Computed values

formula; symmetry; system; theory; mean density of states in a window of roughly ±0.4 eV centred on EF [states/eV per atom]
TiNbAlC; P-6m2, no. 187; substitutional Hg on the Al site (Hg(Al)) (next to 6 Al and 6 Ti), 1/8 substitution; AM05; 0.350